Computed values

HSE predicts that antiperovskite Mn3ZnN (Pm-3m) has a calculated band gap of 0.00 eV.

r²SCAN gives RbLiGeF6 (P312) a minimum optical phonon frequency ω_min at the Γ point (imaginary modes negative) of 66.21 cm-1, an orientationally averaged electronic relative permittivity εr,∞ of 1.866, a directionally averaged long-wavelength refractive index of 1.366 and a signed birefringence (nε − nω) of -0.003.